Calculations on Y5BiSe5 (C2/m) with r2SCAN+rVV10 yield a reflectivity for light of wavelength 450 nm of 24 %, a reflectivity for light of wavelength 550 nm of 22 %, a reflectivity for light of wavelength 633 nm of 15 % and a reflectivity for light of wavelength 650 nm of 13 %.
Calculations on Ga3IrHf4 (Pmm2, no. 25) with r2SCAN yield a reflectivity for light of wavelength 450 nm of 47 %, a reflectivity for light of wavelength 550 nm of 50 %, a reflectivity for light of wavelength 633 nm of 55 % and a reflectivity for light of wavelength 650 nm of 56 %.
Calculations on Fe4GdSrC4 (P4/mmm, no. 123) with r2SCAN yield a reflectivity for light of wavelength 450 nm of 44 %, a reflectivity for light of wavelength 550 nm of 48 %, a reflectivity for light of wavelength 633 nm of 46 % and a reflectivity for light of wavelength 650 nm of 47 %.
With r2SCAN+rVV10, we obtain for CrTe2 (Cmce, no. 64) a reflectivity for light of wavelength 450 nm of 42 %, a reflectivity for light of wavelength 550 nm of 36 %, a reflectivity for light of wavelength 633 nm of 33 % and a reflectivity for light of wavelength 650 nm of 33 %.
Calculations on CaFeBN (P4/nmm) with r2SCAN yield a reflectivity for light of wavelength 450 nm of 30 %, a reflectivity for light of wavelength 550 nm of 36 %, a reflectivity for light of wavelength 633 nm of 34 % and a reflectivity for light of wavelength 650 nm of 33 %.
With r2SCAN, we obtain for Zr6TiAs2 (P-62m) a reflectivity for light of wavelength 450 nm of 47 %, a reflectivity for light of wavelength 550 nm of 60 %, a reflectivity for light of wavelength 633 nm of 60 % and a reflectivity for light of wavelength 650 nm of 60 %.
Calculations on NiTa2S5 (Cmcm, no. 63) with r2SCAN+rVV10 yield a reflectivity for light of wavelength 450 nm of 37 %, a reflectivity for light of wavelength 550 nm of 38 %, a reflectivity for light of wavelength 633 nm of 36 % and a reflectivity for light of wavelength 650 nm of 36 %.
With r2SCAN+rVV10, we obtain for SbAs2P (R3m, no. 160) a reflectivity for light of wavelength 450 nm of 60 %, a reflectivity for light of wavelength 550 nm of 58 %, a reflectivity for light of wavelength 633 nm of 58 % and a reflectivity for light of wavelength 650 nm of 58 %.
With r2SCAN, we obtain for ZrScP (P-62m, no. 189) a reflectivity for light of wavelength 450 nm of 40 %, a reflectivity for light of wavelength 550 nm of 60 %, a reflectivity for light of wavelength 633 nm of 60 % and a reflectivity for light of wavelength 650 nm of 60 %.
Calculations on In2CdNa (Cmcm, no. 63) with r2SCAN yield a reflectivity for light of wavelength 450 nm of 70 %, a reflectivity for light of wavelength 550 nm of 68 %, a reflectivity for light of wavelength 633 nm of 67 % and a reflectivity for light of wavelength 650 nm of 67 %.
Calculations on InAgLa2 (P4/mmm, no. 123) with r2SCAN yield a reflectivity for light of wavelength 450 nm of 56 %, a reflectivity for light of wavelength 550 nm of 56 %, a reflectivity for light of wavelength 633 nm of 58 % and a reflectivity for light of wavelength 650 nm of 58 %.
With r2SCAN, we obtain for InNiDy (P-62m, no. 189) a reflectivity for light of wavelength 450 nm of 50 %, a reflectivity for light of wavelength 550 nm of 55 %, a reflectivity for light of wavelength 633 nm of 51 % and a reflectivity for light of wavelength 650 nm of 51 %.
Calculations on CuAg12Au3 (P4/mmm) with r2SCAN yield a reflectivity for light of wavelength 450 nm of 65 %, a reflectivity for light of wavelength 550 nm of 91 %, a reflectivity for light of wavelength 633 nm of 96 % and a reflectivity for light of wavelength 650 nm of 96 %.
With r2SCAN, we obtain for NbTaB4 (Immm, no. 71) a reflectivity for light of wavelength 450 nm of 67 %, a reflectivity for light of wavelength 550 nm of 70 %, a reflectivity for light of wavelength 633 nm of 70 % and a reflectivity for light of wavelength 650 nm of 71 %.
With r2SCAN, we obtain for Ni3Y2B6 (Cmmm, no. 65) a reflectivity for light of wavelength 450 nm of 47 %, a reflectivity for light of wavelength 550 nm of 50 %, a reflectivity for light of wavelength 633 nm of 58 % and a reflectivity for light of wavelength 650 nm of 58 %.
With r2SCAN, we obtain for ZnPd8Ti2 (C2/m, no. 12) a reflectivity for light of wavelength 450 nm of 62 %, a reflectivity for light of wavelength 550 nm of 59 %, a reflectivity for light of wavelength 633 nm of 59 % and a reflectivity for light of wavelength 650 nm of 59 %.
Calculations on AlW3V2 (C2/m, no. 12) with r2SCAN yield a reflectivity for light of wavelength 450 nm of 53 %, a reflectivity for light of wavelength 550 nm of 54 %, a reflectivity for light of wavelength 633 nm of 58 % and a reflectivity for light of wavelength 650 nm of 58 %.
Calculations on Ir3Zr2Y (P4/mmm, no. 123) with r2SCAN yield a reflectivity for light of wavelength 450 nm of 40 %, a reflectivity for light of wavelength 550 nm of 47 %, a reflectivity for light of wavelength 633 nm of 52 % and a reflectivity for light of wavelength 650 nm of 52 %.
Calculations on Cu4MgY3 (R-3m, no. 166) with r2SCAN yield a reflectivity for light of wavelength 450 nm of 34 %, a reflectivity for light of wavelength 550 nm of 51 %, a reflectivity for light of wavelength 633 nm of 49 % and a reflectivity for light of wavelength 650 nm of 48 %.
Calculations on AgScY (I4mm, no. 107) with r2SCAN yield a reflectivity for light of wavelength 450 nm of 54 %, a reflectivity for light of wavelength 550 nm of 55 %, a reflectivity for light of wavelength 633 nm of 50 % and a reflectivity for light of wavelength 650 nm of 49 %.
With r2SCAN, we obtain for IrRhTaMg (I-4m2, no. 119) a reflectivity for light of wavelength 450 nm of 47 %, a reflectivity for light of wavelength 550 nm of 49 %, a reflectivity for light of wavelength 633 nm of 51 % and a reflectivity for light of wavelength 650 nm of 51 %.
With r2SCAN, we obtain for Sn3Pd2IrLa3 (P-62m, no. 189) a reflectivity for light of wavelength 450 nm of 49 %, a reflectivity for light of wavelength 550 nm of 48 %, a reflectivity for light of wavelength 633 nm of 52 % and a reflectivity for light of wavelength 650 nm of 52 %.
With r2SCAN, we obtain for Pd8ScTe2 (Immm, no. 71) a reflectivity for light of wavelength 450 nm of 51 %, a reflectivity for light of wavelength 550 nm of 50 %, a reflectivity for light of wavelength 633 nm of 52 % and a reflectivity for light of wavelength 650 nm of 52 %.
Calculations on Ag3CuY2 (P4mm, no. 99) with r2SCAN yield a reflectivity for light of wavelength 450 nm of 51 %, a reflectivity for light of wavelength 550 nm of 50 %, a reflectivity for light of wavelength 633 nm of 49 % and a reflectivity for light of wavelength 650 nm of 48 %.